NaZnGe [P4/nmm] by optB88-vdW => computed band gap 0.00 eV
K4CdAs2 [R-3m] by DFT-PBEsol => formation energy from the elements -0.40 eV atom⁻¹